formula  symmetry  functional  energy relative to the C222 structure [meV/atom]
SiSn  Fm-3m  GFN1-xTB (tight binding)  133.7
CuAu-ordered InGaSb2  P-4m2  r²SCAN  -236.1